Calculated properties

According to PBEsol+SOC, MgRhCo2C (P4/mmm) (+1.5% biaxial strain in the (001) plane) has a net moment of 0.20 μB per atom.
According to SevenNet-l3i5 (machine-learned potential), In3Ga4P4As3 (R3m) ((0001) biaxial strain, ε = -3%) has an energy relative to the unstrained cell of 16.88 meV/atom and a mean in-plane stress, positive in tension of -3.776 GPa.
At the WC level, MgCoIrSn (F-43m) ((110) biaxial strain, ε = -1.5%) shows a density of states within about 0.2 eV of the Fermi level of 0.516 states/eV per atom, a mean Fermi velocity of 3.379 10⁵ m/s, a spin polarisation near the Fermi level of 26.50 % and a largest spin moment on one atom of 0.225 μB.
According to RPA@PBEsol, α′-CoFe (remark: doubtful: it includes the strain energy of another functional's geometry) has an energy of formation of -0.12 eV per atom.